{"compound": "Mg at the Σ27 (115)[1-10] symmetric tilt grain boundary in fcc Cu", "system": "one solute atom per 1.00 nm²", "method": "RPBE", "remark": "the same calculation in r2SCAN missed its lab check", "solute segregation energy to the lowest-energy site from a substitutional site in bulk Cu (negative if bound) [eV]": -0.43}
{"compound": "gas-phase formation of Mo(CH3)2Cl3 and Al(CH3)2Cl from Mo(CH3)Cl4 and Al(CH3)3 via ligand exchange", "method": "r2SCAN-D4//ωB97X-D3(BJ)", "remark": "not checked against measurements", "reaction enthalpy ΔHr (298 K) [kJ/mol]": -81.1}
{"compound": "Si-N bond breaking in silicon nitride (modeled by the cluster Si(NHSiH3)2(NH2)-NH2) by an aqueous etchant of HF plus H3PO4", "system": "associative route in 1 M pre-associated etchant with 3 extra explicit solvent waters, an alternative to the lowest-lying route located", "method": "PBE0-D3(BJ)/SMD//B3LYP-D4", "remark": "this method missed its lab check; ωB97M-V's Si-N barriers are far below those from measured etch rates", "Δ‡G at 25 °C (greatest increase from the reactants or any preceding local minimum) [kJ/mol]": 45.9}
{"compound": "a-TeO2", "system": "reaction Te-O + NH3 → Te-NH2 + H-O of one molecule with one Te-O bond, at one 1.84 Å bond picked for a low transition state, with the attacked Te bonded to 4 O, and the leaving O to 1 Te, before the molecule comes", "method": "r2SCAN+rVV10", "remark": "a learned potential made the glass", "Bader atomic charge Q of the attacked tellurium centre [e]": 2.33, "partial charge (Bader) on the leaving O [e]": -1.15}
{"compound": "Ir–ring bond cleavage in adsorbed Ir(cyclo[C(CH2)CHCHCHCH]) on Ir(100), giving Ir* and cyclo[C(CH2)CHCHCHCH]*", "method": "rev-vdW-DF2", "iridium-carbon distance in the activated complex (bond being broken) [Å]": 2.76, "transition-state imaginary-mode wavenumber with immobile slab atoms, sign dropped [1/cm]": 92, "net QTAIM charge on the adsorbate in the transition state [e]": -0.24, "ZPE difference between transition state and initial state [eV]": -0.01}
{"compound": "reaction Ru(CH2C(CH)CH2)(CO)3* → Ru(CO)3* + CH2C(CH)CH2* on Ru(0001) precovered with 12.6 O per nm²", "system": "in-plane cell area 1.59 nm²", "method": "RPBE//rev-vdW-DF2", "remark": "the barrier may be too high, as the path starts above the reactants' lowest state", "transition-state energy relative to the adsorbed reactant [eV]": 0.97, "reverse activation energy relative to the separately adsorbed products [eV]": 1.92}
{"compound": "SiH3Cl(ads) → SiH3(ads) + Cl(ads) on NbSi2(10-12) (Si termination, F precoverage 16.3 nm⁻²)", "system": "in-plane cell area 1.53 nm²", "method": "RPBE//rev-vdW-DF2", "remark": "the layer has a lower arrangement that the search missed; the barrier may be too high, as the path starts above the reactants' lowest state; the saddle has no imaginary mode on a rigid slab; the surface itself rearranges; the layer rearranges into a higher form than its reference, and a lower one may exist; may include a further rebuilding of the surface", "apparent activation energy relative to the gas-phase reactant [eV]": 4.69}
{"compound": "reaction Ru(Me-amd)2(CO)* → Ru(Me-amd)(CO)* + Me-amd* on Al/Ru-terminated RuAl(110)", "system": "Me-amd: N,N'-dimethylacetamidinate", "method": "harmonic transition-state theory on optB88-vdW//rev-vdW-DF2", "remark": "the same calculation in rev-vdW-DF2 missed its lab check on barriers", "log10 of the forward rate constant in s⁻¹ at 200 °C": 8.7, "log10 of the forward rate constant in s⁻¹ at 300 °C": 9.8, "log10 of the forward rate constant in s⁻¹ at 400 °C": 10.5, "base-10 logarithm of the per-site reverse rate constant in s⁻¹ at 300 °C and unit coverages": 6.3}
{"compound": "third transition state of H3PO4 attack on the silicon nitride model cluster SiF3-NHSiH3 in aqueous solution (Si–N cleavage pathway)", "system": "no further explicit waters, etchant at 1 mol/L, associative path; at this point: Si-N breaks and H transfer", "method": "ωB97M-V/SMD//B3LYP-D4", "Wiberg bond order (WBO) of the silicon–nitrogen bond to the leaving group": 0.04, "IAO charge on the central Si atom [e]": 2.15, "partial charge on the leaving nitrogen from intrinsic atomic orbital analysis [e]": -1.03}
{"compound": "beta-Ga2O3", "space_group": "C2/m", "system": "Li on Ga's site next to Sn on Ga's site, charge 0, spin 1/2, on the Ga site with 6 O at a mean 2.00 Å and the Ga site with 6 O at a mean 2.00 Å, about C1 symmetry, nucleus: Sn with 6 O at 1.96 to 2.14 Å, part of the defect, 4.79 Å from the atom with the most spin", "method": "HSE06", "remark": "the isotropic part lacks core polarization", "principal ¹¹⁹Sn hyperfine coupling constant of smallest magnitude [MHz]": 1.39, "intermediate-magnitude principal component of the tin-119 hyperfine interaction [MHz]": 2.09, "principal ¹¹⁹Sn hyperfine coupling constant of largest magnitude [MHz]": 2.10}
{"compound": "4H-SiC", "space_group": "P63mc", "system": "boron-beryllium pair (B(C)–Be(Si)), 4H polytype, charge 0, spin 1/2, on the hexagonal site of Si and the quasi-cubic site of C, about Cs symmetry, nucleus: Si with 3 C at 1.87 to 1.90 Å and 1 B at 1.93 Å, 1.93 Å from the atom with the most spin", "method": "r2SCAN on HSE06 geometries", "remark": "this charge is never the stable one; probably depends on the cell's size", "Voronoi spin population of the atom [electrons]": 0.000}
{"compound": "single Br atom on free-standing graphene with a divacancy whose 4 edge carbons are substituted by O", "method": "HSE06-D3(BJ) on r2SCAN+rVV10 geometries", "remark": "r2SCAN+rVV10 missed the one such barrier measured; bonds of the sheet break open; partly strain, at r2SCAN+rVV10's lattice constant", "saddle-point energy for passage through the sheet relative to the isolated atom [eV]": 2.04, "through-sheet TS energy relative to ½ Br2 [eV]": 3.19, "energy relative to an adatom on the pristine sheet, at the transition state for passing through [eV]": 2.62}
{"compound": "gaseous Zn(Me-amd)", "system": "name: (N,N'-dimethylacetamidinato)zinc", "method": "G0W0@ωB97X-D3(BJ)//ωB97X-D3(BJ)", "remark": "not checked against measurements", "binding energy of occupied level 19, counted from the highest, with levels of like energy grouped [eV]": 16.6, "binding energy of occupied level 20, counted from the highest, with levels of like energy grouped [eV]": 17.2, "binding energy of occupied level 21, counted from the highest, with levels of like energy grouped [eV]": 21.1, "binding energy of occupied level 22, counted from the highest, with levels of like energy grouped [eV]": 22.9, "binding energy of occupied level 23, counted from the highest, with levels of like energy grouped [eV]": 23.7, "binding energy of occupied level 24, counted from the highest, with levels of like energy grouped [eV]": 26.4}
{"compound": "OH⁻ attack on a Si(OH)2F-OSiH3 cluster representing SiO2 with Si–O bond rupture in aqueous medium", "system": "explicit solvation by 4 further H2O, 1 mol dm⁻³ etchant, by an associative mechanism", "method": "LC-ωPBE-D3(BJ)/SMD//B3LYP-D4", "remark": "this method missed its lab check", "Δ‡G at 25 °C (greatest increase from the reactants or any preceding local minimum) [kJ/mol]": 61.5, "log10 k (Eyring, per bond, k in s⁻¹, 25 °C, 1 M etchant)": 2.0}
{"compound": "wurtzite BeO", "space_group": "P63mc", "system": "phosphorus-on-beryllium substitution (P(Be)), defects of charge +1 at 1×10²⁰ cm⁻³, no scattering by free electrons or holes, mean over crystal directions", "method": "r2SCAN + T-matrix and Boltzmann transport", "remark": "this method missed its lab check on dopants that give free carriers; the defect's scattering is probably a little low", "300 K lattice thermal conductivity with phonon MFPs boundary-limited to 20 nm [W m-1 K-1]": 38.5, "300 K lattice thermal conductivity with phonon MFPs boundary-limited to 100 nm [W m-1 K-1]": 71.8, "300 K lattice thermal conductivity with phonon MFPs boundary-limited to 1000 nm [W m-1 K-1]": 97.5}
{"compound": "a-GaZnO (Ga:Zn = 1:2)", "system": "Zn atom (neighbours O at 1.92, 1.94 and 2.27 Å; H at 1.58 Å; nearest metal Zn at 2.73 Å; 1.58 Å from the defect) at interstitial H (charge -1; as H on metal; nearest metals Zn at 1.6 Å, Zn at 2.0 Å, Zn at 2.7 Å, Zn at 2.9 Å and Zn at 3.0 Å)", "method": "LAK on r2SCAN geometries", "remark": "such values missed their lab check; a learned potential made the glass; usually not the lowest form at this charge; includes a lasting rearrangement of the glass", "⁶⁷Zn NMR quadrupolar coupling parameter C_Q [MHz]": 36.2, "asymmetry parameter η of the electric field gradient tensor": 0.80}